* amorphous ternary oxide containing indium and zinc in a mole ratio of 2 to 1, In atom (bonded to 6 O at 2.07 to 2.27 Å), defect-free, melt-quenched sample 5: LAK on r²SCAN geometries (remark: such values missed their lab check, which had only other elements; a learned potential made the glass) indium-115 quadrupolar coupling C_Q -226 MHz
* amorphous Ga-Zn oxide (Ga:Zn = 1:5), Zn atom (bonded to 4 O; to 3 O without the defect; 3.90 Å from the defect) at interstitial H (charge -1; as H on metal; nearest metals Zn at 1.6 Å, Zn at 1.7 Å, Zn at 3.1 Å, Zn at 3.5 Å and Ga at 3.5 Å): LAK on r²SCAN geometries (remark: such values missed their lab check; a learned potential made the glass; usually not the lowest form at this charge; includes a lasting rearrangement of the glass) nuclear quadrupole coupling constant C_Q of ⁶⁷Zn 18.8 MHz